Calculated properties

Formula & System & Method & Remark & Total electron impact ionisation cross-section at 8 eV [Å²] & Total electron impact ionisation cross-section at 10 eV [Å²] & Total electron impact ionisation cross-section at 12 eV [Å²] & Total electron impact ionisation cross-section at 15 eV [Å²] & Total electron impact ionisation cross-section at 20 eV [Å²] & Total electron impact ionisation cross-section at 30 eV [Å²] \\
\hline
gaseous TiCl2(NEt2) & name: dichloro(diethylamido)titanium & binary-encounter-Bethe (BEB) theory on Hartree-Fock orbitals with an ωB97M-V threshold & not checked against measurements; Hartree-Fock's electronic state may differ from DFT's & 0.0158 & 0.215 & 0.494 & 2.38 & 7.21 & 14.2 \\